First-principles data

MACE-MPA-0+D3(BJ) (machine-learned potential) predicts that SrGa4Se7 (space group No. 15) has an atomic volume of 28 Å³/atom.
r2SCAN+rVV10 gives NiMoF6 (space group R-3) an atomic volume of 12 Å³/atom.
HSE12s+SOC gives LaGaOS2 (space group Pbcm) an atomic volume of 18 Å³/atom.
r²SCAN gives Li2BaS2 (space group No. 164) an atomic volume of 23 Å³/atom.